Calculated properties

Q: What does LDA give for Hg substituting for Zn in Cs3ZnH5 in I4/mcm (1 in 4) (remark: doubtful: it includes the strain energy of another functional's geometry)?
A: The substitutional energy is 0.59 eV.

Task: estimate the rev-vdW-DF2 result for tetragonal zircon bismuth vanadium tetraoxide (100) (slab thickness = 7.3 Å).
Answer: electron affinity 4.47 eV

Q: What does r²SCAN+SOC give for calcium-site hafnium (site 2 of 3) in ordered Sr0.5Ca2.5Mg2 in P4/mmm, No. 123 (site fraction 1/20) (remark: doubtful: it includes the strain energy of another functional's geometry)?
A: The substitutional energy is 1.85 eV.

Q: What does GGA-PBEsol give for bismuth-site titanium in BiLuO3 in Pnma, No. 62 (Ti doping level: 25%)?
A: The net spin magnetisation per cell is 1 μB and the largest atomic spin magnetic moment is 0.134 μB.

Task: estimate the HSE result for the (100) surface of β-PbO2 in P42/mnm (12.5 Å film).
Answer: VBM depth below vacuum 8.49 eV

Q: What does r²SCAN+SOC give for a substitutional barium atom in body-centered cubic columbium (Ba doping level: 3.12%)?
A: The DOS within ~0.4 eV of EF is 1.310 states/eV per atom.

Task: estimate the GGA-PBEsol result for SnZr2 (11-20) in P6_3/mmc, No. 194 (slab thickness = 10.0 Å) (remark: doubtful).
Answer: DOS within ~0.2 eV of EF 0.763 states/eV per atom

Task: estimate the GGA-PBEsol result for the (001) surface of MgMnF4 in C2/c (5.5 Å film).
Answer: VBM depth below vacuum 5.19 eV

Task: estimate the r²SCAN result for Si substituting for Ga (site 2 of 4) in Sr3Ga8 in C2/m (1 in 24).
Answer: substitutional energy 0.04 eV

Q: What does SevenNet-l3i5 (machine-learned potential) give for Pd2RhY3Mg3 (10-10) in P-62m, No. 189 (slab thickness = 12.6 Å)?
A: The surface energy γ is 0.75 J/m².

Task: estimate the r²SCAN result for Al5Cu2AgCo2 (010) in Cm, No. 8 (slab thickness = 6.0 Å).
Answer: WF 4.62 eV

Task: estimate the HSE result for a neutral helium interstitial defect in Bi2Sr2O2Te3 in C2/m, No. 12 (27-atom cell, chemical potentials of the pure elements) (remark: doubtful: it includes the strain energy of another functional's geometry).
Answer: E_form 0.69 eV

Task: estimate the rev-vdW-DF2 result for GaTaOBr3Cl in P1, No. 1.
Answer: formation energy per atom -1.51 eV/atom

Q: What does GGA-PBEsol give for sodium-site lead in LiNaS in P4/nmm, No. 129 (Pb doping level: 6.25%)?
A: The net spin magnetisation per cell is 1 μB and the largest atomic spin magnetic moment is 0.279 μB.

Task: estimate the Stillinger-Weber (force field) result for Zn3Cd2SSe4 in C2, No. 5.
Answer: VRH shear modulus G 32.00 GPa, polycrystalline Young's modulus (Hill) 82.52 GPa, Poisson's ratio from the Hill-averaged bulk and shear moduli 0.290, vL (polycrystal) 4.511 km/s, transverse wave speed cT in a polycrystalline solid 2.455 km/s and Debye temperature from elastic constants 282.5 K

Q: What does HSE give for oxygen-site phosphorus in 3R-copper indium oxide (site fraction 1/14)?
A: The calculated width of the largest electronic gap close to EF is 1.280 eV, the calculated energy gap between occupied and unoccupied states is 0.000 eV, the net spin magnetisation per cell is 1 μB and the largest atomic spin magnetic moment is 0.223 μB.

Task: estimate the r²SCAN result for Zn8Ir4Ca in I4/mmm, No. 139.
Answer: a 8.546 Å and lattice parameter c 5.576 Å

Q: What does r²SCAN give for Al2RhIrFe2Hf2 in P-4m2, No. 115?
A: The V/N is 14.4 Å^3/atom.

Task: estimate the GGA-PBEsol result for titanium-site vanadium (site 2 of 2) in D024 Pt3Ti in P6_3/mmc, No. 194 (site fraction 1/8).
Answer: DOS within ~0.4 eV of EF 0.638 states/eV per atom, spin polarization near EF 19.66 %, net spin magnetisation per cell 1.378 μB and largest atomic spin magnetic moment 1.284 μB

Task: estimate the GGA-PBEsol result for NiCoLa2N in P4/mmm, No. 123.
Answer: V/N 18.4 Å^3/atom

Task: estimate the r²SCAN+rVV10 result for the (111) surface of L12 AgCu3 in Pm-3m (8.6 Å film).
Answer: WF 4.78 eV

Q: What does r²SCAN give for iridium-site platinum in Ni2RhIr in I-4m2, No. 119 (site fraction 1/9)?
A: The DOS within ~0.4 eV of EF is 1.316 states/eV per atom.

Task: estimate the PBEsol+DMFT result for a neutral iridium vacancy in Ga2NiCo2IrFe2 in P-4m2, No. 115 (supercell size: 32 atoms).
Answer: largest lasting magnetic moment of any d shell in the paramagnetic regime 2.482 μB and max. instantaneous d moment 2.713 μB

Task: estimate the PET-OMat-S (machine-learned potential) result for In2Ti3 in R-3m, No. 166.
Answer: elastic stiffness coefficient c44 49.50 GPa, Poisson's ratio from the Hill-averaged bulk and shear moduli 0.338, vL (polycrystal) 4.669 km/s, transverse wave speed cT in a polycrystalline solid 2.311 km/s and Debye temperature from elastic constants 288.8 K

Q: What does BEEF-vdW give for SnLiBr3 (11-20) in R3c, No. 161 (slab thickness = 14.4 Å) (remark: doubtful: it includes the strain energy of another functional's geometry)?
A: The surface energy γ is 0.16 J/m².

Task: estimate the MEAM (force field) result for Co5Cr (010) in Cm, No. 8 (slab thickness = 3.7 Å).
Answer: surface energy γ 2.06 J/m²

Task: estimate the HISS result for Mo5Nb4Ti (101) in P4/mmm, No. 123 (slab thickness = 12.5 Å).
Answer: calculated bandgap energy 0.00 eV

Q: What does LDA give for Al12RhIr3 in Imm2, No. 44 (remark: doubtful: it includes the strain energy of another functional's geometry)?
A: The mixing energy relative to IrAl3 and RhAl3 in the P63/mmc structure is 1.805 meV per atom.

Task: estimate the PBEsol+DMFT result for WTiO4 in I-4m2.
Answer: largest lasting magnetic moment of any d shell in the paramagnetic regime 0.051 μB and max. instantaneous d moment 1.241 μB

Task: estimate the BLYP result for HfTl2Se3 (010) in P2_1/m, No. 11 (slab thickness = 5.9 Å) (remark: doubtful: it includes the strain energy of another functional's geometry).
Answer: surface energy γ 0.10 J/m²

Q: What does HISS+SOC give for the (010) surface of HgZn4S2Te3 in Cm (6.2 Å film)?
A: The electron affinity is 3.33 eV.

Q: What does MVS give for AgBC4P4 in P-43m, No. 215?
A: The direction-averaged hole mass mh (harmonic mean) is 1.341 m_0.